Simulation summary

HSE run on KBC2N4 in I-42d finished: computed energy gap = 5.7 eV
HSE run on Ba3IrBr3 in Pm-3m finished: computed energy gap = 1.6 eV
r2SCAN+U+rVV10 run on Rb2MnF5 in Cmc21 finished: computed energy gap = 1.7 eV
HSE run on CuRhS4 in P2_1/c finished: computed energy gap = 0.0 eV
HSE run on NOI in C2/m finished: computed energy gap = 1.6 eV
an optimally tuned hybrid with spin-orbit coupling run on rock-salt cesium hydride finished: computed energy gap = 4.7 eV [expt.: band gap 4.4 eV (at zero pressure)]
HSE run on Li2BeO2 in Iba2 finished: computed energy gap = 7.9 eV
GGA-PBE run on Fe(OH)Cl in Pmc2_1 finished: computed energy gap = 0.1 eV